First-principles data

Compound; Case; Functional; Remark; Bond length I-Si [Å]; Shortest bond length I-Ni (to the surface) [Å]; Longest bond length I-Ni (to the surface) [Å]; Height above the adsorbate-free surface's top heavy atom [Å]
clean NiSi(010) surface (indexed in Pnma with b as the shortest axis); I atom (bonded to Si, and to 2 Ni of the surface) of intact adsorbed SiI4, 0.89 nm⁻² coverage; r2SCAN+rVV10; "the thin slab distorts; the surface is metastable, as it has a lower form; partly dissociated, with a bond stretched by over 18%; at best metastable, as a reacted form is lower"; 2.88; 2.60; 2.73; 2.4